First-principles data

2H-tantalum diselenide (#194) was studied in r2SCAN meta-GGA, where its E_f equals -0.94 eV atom⁻¹.